DFT results

Within DFT (LDA), a bilayer of α-In2Se3-type In2S3, top layer fourfold side down and bottom layer fourfold side up, sliding from AcBbA BcCaB to AcBbA CaAbC stacking (1 GPa out-of-plane compression, bottom-to-top site notation, anions capitalized) (remark: not checked against measurements; a layer's own planes slip at some shifts, so it may keep its form only by symmetry; a change to the β form may be easier than sliding) is found to have a sliding barrier of 32.49 meV per unit cell and a sliding barrier per area of 2.565 meV/Å².